{"compound": "tetragonal WRu2", "space_group": "No. 141", "system": "(001) slab, 17.6 Å thick film", "method": "WC", "electronic DOS in a window of about ±0.2 eV centered on the Fermi energy [states/eV per atom]": 0.851}
{"compound": "rhombohedral InGa2AlO6", "space_group": "No. 148", "method": "HSE03", "CBM effective mass [m₀]": 0.29}
{"compound": "tetragonal PtGaSi", "space_group": "No. 129", "method": "PET-OMat-S (machine-learned potential)", "cell volume per atom [Å^3/atom]": 17.3}
{"compound": "Co9B2Ge4", "space_group": "I-42m", "system": "neutral B vacancy, 30-atom cell", "method": "DFT (r2SCAN)", "average nearest-neighbor outward relaxation at the defect site [Å]": -0.008, "maximum atomic displacement in the host lattice [Å]": 0.083}
{"compound": "antiferrodistortive SrTiO3", "system": "Lu incorporated on the Sr sublattice (Lu_{Sr}), substituted fraction x = 1/8", "method": "PBEsol0", "remark": "doubtful", "net magnetic moment of the simulation cell (spin only) [μ_B]": 0.500, "maximum site-projected spin moment [μ_B]": 0.067}
{"compound": "tetragonal Sr5AgZn4", "space_group": "No. 123", "system": "(101) slab, 11.2 Å thick film", "method": "DFT (r2SCAN)", "work function φ [eV]": 3.01}
{"compound": "tetragonal SnSi2As4", "space_group": "No. 111", "system": "In incorporated on the Sn sublattice (In_{Sn}), substituted fraction x = 1/4", "method": "DFT-PBEsol", "electronic DOS in a window of about ±0.4 eV centered on the Fermi energy [states/eV per atom]": 0.225}
{"compound": "tetragonal BaCuAs", "space_group": "No. 109", "system": "(110) slab, 4.7 Å thick film", "method": "hybrid DFT (HSE06)", "nearest-neighbor distance averaged over all atoms [Å]": 2.617, "z_max − z_min of the slab's atomic positions [Å]": 3.626, "shortest interatomic distance [Å]": 2.312}
{"compound": "Mg8Si3GeO16", "space_group": "Pm", "method": "rigid-ion Morse (force field)", "Hill-averaged shear modulus GH [GPa]": 57.83, "polycrystalline Young's modulus (Hill) [GPa]": 149.4, "highest Γ-point phonon frequency of the simulation cell [cm-1]": 908.2, "mixing enthalpy with respect to Pnma Mg2SiO4 and Pnma Mg2GeO4 [meV per atom]": 2.998, "Poisson's ratio (Voigt–Reuss–Hill average)": 0.292, "polycrystalline longitudinal sound velocity [km s⁻¹]": 7.657}
{"compound": "PtSSe", "system": "Cl incorporated on the Se sublattice (Cl_{Se}) in a sheet, substituted fraction x = 1/12", "method": "DFT-PBEsol", "remark": "doubtful: a missing or small moment may come from starting with too little spin, or none", "calculated HOMO-LUMO gap [eV]": 0.000}
{"compound": "tetragonal TaSiTe", "space_group": "No. 129", "method": "MS-PBEl", "remark": "doubtful: it includes the strain energy of another functional's geometry", "enthalpy of formation [eV per atom]": -0.33}
{"compound": "tetragonal SrB2C2", "space_group": "No. 140", "system": "(100) slab, 10.8 Å thick film", "method": "DFT (r2SCAN)", "calculated band-gap energy [eV]": 1.42}
{"compound": "tetragonal TiAuAl", "space_group": "No. 107", "method": "EAM (force field)", "remark": "doubtful: it relaxed to a cell whose proportions differ from the given one's by over 8%", "Hill-averaged shear modulus GH [GPa]": 18.99, "polycrystalline Young's modulus (Hill) [GPa]": 53.10, "C11 [GPa]": 133.2, "C12 [GPa]": 60.14, "C13 [GPa]": 76.98, "C33 [GPa]": 94.50}
{"compound": "trigonal MnS2", "space_group": "No. 164", "system": "nanosheet, 3 layers thick", "method": "rVV10", "cleavage energy [J/m^2]": 0.47}
{"compound": "rhombohedral WMoSi3C5", "space_group": "No. 160", "system": "P incorporated on the C sublattice (P_{C}) (next to 1 Mo and 3 Si), substituted fraction x = 1/20", "method": "PET-OMat-S (machine-learned potential)", "energy of substitution [eV]": 0.41}
{"compound": "hexagonal ZrTa2", "space_group": "No. 194", "system": "W incorporated on the Ta sublattice (W_{Ta}) (6-fold site), substituted fraction x = 1/24", "method": "DFT (r2SCAN)", "a [Å]": 5.582, "length of lattice vector c [Å]": 8.893, "avg. dopant–NN distance (6 neighbors) [Å]": 2.731, "relative change in volume per atom [%]": -0.276}